{"formula": "Fe4Pt5", "sg": "I4/mmm", "xc": "r²SCAN", "formation energy [eV per atom]": -0.25}
{"formula": "Mg5Se3S2", "sg": "Immm", "xc": "r2SCAN+rVV10", "formation energy [eV per atom]": -1.55}
{"formula": "Cu2Mo2O5", "sg": "Pmma", "xc": "r2SCAN+rVV10", "formation energy [eV per atom]": -1.59}
{"formula": "Co8Ge", "sg": "I4/mmm", "xc": "r²SCAN", "formation energy [eV per atom]": 0.03}
{"formula": "MoSiO5", "sg": "P21", "xc": "r2SCAN+rVV10", "formation energy [eV per atom]": -2.49}
{"formula": "Sc3Co4Pd2In3", "sg": "I4/mmm", "xc": "r²SCAN", "formation energy [eV per atom]": -0.46}
{"formula": "BeGaSiP3", "sg": "P31", "xc": "r2SCAN+rVV10", "formation energy [eV per atom]": -0.46}
{"formula": "YNiNbO5", "sg": "P-1", "xc": "r2SCAN+U", "formation energy [eV per atom]": -2.91}
{"formula": "Si8B12P", "sg": "C2/m", "case": "NM calculation", "xc": "r²SCAN", "formation energy [eV per atom]": -0.02}
{"formula": "In2S3", "sg": "Cc", "case": "NM calculation", "expt.": "In2S3 (I41/amd): formation enthalpy -82.8 kcal/mol (Knudsen mass spectrometry)", "xc": "r2SCAN+rVV10", "formation energy [eV per atom]": -0.71}
{"formula": "TiTcO4", "sg": "P-421m", "xc": "r2SCAN+U", "formation energy [eV per atom]": -2.53}
{"formula": "CoTi2Te5", "sg": "P-3m1", "xc": "r2SCAN+rVV10", "formation energy [eV per atom]": -0.64}
{"formula": "Mn3Ti5N5", "sg": "P4/mmm", "xc": "r²SCAN", "formation energy [eV per atom]": -1.45}
{"formula": "ZrRu2O7", "sg": "P21/c", "xc": "r2SCAN+rVV10", "formation energy [eV per atom]": -1.86}
{"formula": "Li2CuFeO4", "sg": "I-4m2", "xc": "r2SCAN+U", "formation energy [eV per atom]": -1.63}
{"formula": "Hf2S5", "sg": "P21/m", "xc": "r2SCAN+rVV10", "formation energy [eV per atom]": -1.57}
{"formula": "Zr3O2", "sg": "Cm", "xc": "r²SCAN", "formation energy [eV per atom]": -2.33}
{"formula": "Cu6HfO8", "sg": "Fm-3m", "xc": "r2SCAN+U", "formation energy [eV per atom]": -1.37}
{"formula": "CsV3TeSe2", "sg": "P21/m", "xc": "r2SCAN+D4", "formation energy [eV per atom]": -0.93}
{"formula": "WMn3Al4Si4", "sg": "P4/mmm", "xc": "r²SCAN", "formation energy [eV per atom]": -0.26}
{"formula": "Sc2ZrRu", "sg": "Fm-3m", "xc": "r²SCAN", "formation energy [eV per atom]": -0.02}
{"formula": "Ti4Cr2AlSn", "sg": "P-4m2", "xc": "r²SCAN", "formation energy [eV per atom]": -0.28}
{"formula": "GeSi2Te5", "sg": "P21/c", "xc": "r2SCAN+rVV10", "formation energy [eV per atom]": -0.05}
{"formula": "Mg2Al2O5", "sg": "Pbam", "xc": "r²SCAN", "formation energy [eV per atom]": -3.09}